DFT results

r2SCAN run on CuMoZr2 in P4/mmm, no. 123 finished: volume = 18.0 Å^3/atom
r2SCAN run on WCr3Si8 in C222, no. 21 finished: volume = 12.1 Å^3/atom
GFN1-xTB (tight binding) run on AlGaInAs3 in Cc, no. 9 finished: volume = 23.5 Å^3/atom
r2SCAN+rVV10 run on CdRh5 in P4/mmm, no. 123, +2.4% axial strain in the [110] direction finished: volume = 14.5 Å^3/atom